Computed values

Task: estimate the r2SCAN result for a (2-10)-oriented AgCd7Mg8Te16 surface (#1).
Answer: surface energy 0.3 J/m2

Task: estimate the r2SCAN+rVV10 result for a (10-4)-oriented AlAs6Ga3In2 surface (#1).
Answer: surface energy 0.8 J/m2

Q: What does r2SCAN give for a (010)-oriented ordered ZrFeGe0.5Si0.5 surface (#31)?
A: The surface energy is 2.4 J/m2.

Task: estimate the r2SCAN+rVV10 result for a (20-1)-oriented Na8Se12Ta2W surface (#9).
Answer: surface energy 0.3 J/m2

Task: estimate the r2SCAN result for the (102) surface of Cs13LiMgGe16 (P21/c).
Answer: surface energy 0.2 J/m2

Task: estimate the r2SCAN result for a (110)-oriented ordered Zn2Ga0.5Al2.5Se6 surface (#1).
Answer: surface energy 0.4 J/m2

Task: estimate the r2SCAN result for a (101)-oriented Ga4Hf12N9Y6 surface (#12).
Answer: surface energy 2.0 J/m2

Q: What does r2SCAN give for a (001)-oriented CsO10V4 surface (#12)?
A: The surface energy is 0.2 J/m2.

Task: estimate the r2SCAN+U result for a (1-10)-oriented BCa6H3Mn8Na2O45Si15 surface (#1).
Answer: surface energy 0.8 J/m2

Q: What does r2SCAN give for a (101)-oriented Ir3Si surface (#140)?
A: The surface energy is 2.5 J/m2.

Task: estimate the r2SCAN result for the (001) surface of NdRuSi2 (P21/m).
Answer: surface energy 1.5 J/m2

Q: What does r2SCAN give for a (131)-oriented AlNTa3 surface (#63)?
A: The surface energy is 2.3 J/m2.

Q: What does r2SCAN give for a (105)-oriented MoReSi3 surface (#107)?
A: The surface energy is 2.0 J/m2.

Q: What does r2SCAN+rVV10 give for a (210)-oriented LiSbSe2 surface (#227)?
A: The surface energy is 0.4 J/m2.

Task: estimate the r2SCAN result for a (11-2)-oriented B2Mg3N4 surface (#13).
Answer: surface energy 0.8 J/m2

Q: What does r2SCAN give for a (001)-oriented LiO6PrSi2 surface (#15)?
A: The surface energy is 1.0 J/m2.

Task: estimate the r2SCAN+rVV10 result for the (10-1) surface of Se5S (P1).
Answer: surface energy 0.2 J/m2

Q: What does r2SCAN+rVV10 give for the (001) surface of Ni22Ge7S4 (Amm2)?
A: The surface energy is 0.2 J/m2.

Task: estimate the r2SCAN result for a (213)-oriented Pt2TiZn surface (#139).
Answer: surface energy 2.0 J/m2

Q: What does r2SCAN+rVV10 give for a (110)-oriented HfTe4 surface (#124)?
A: The surface energy is 0.3 J/m2.

Task: estimate the r2SCAN+rVV10 result for a (113)-oriented ordered Mg0.5Cd0.5Se surface (#115).
Answer: surface energy 0.7 J/m2

Q: What does r2SCAN+rVV10 give for a (110)-oriented InTe3Th4 surface (#229)?
A: The surface energy is 1.0 J/m2.

Task: estimate the r2SCAN result for a (10-10)-oriented GeOsRe3V3 surface (#166).
Answer: surface energy 3.1 J/m2

Task: estimate the PBEsol result for the (110) surface of Rh3In5SiTe (Fmm2).
Answer: surface energy 1.1 J/m2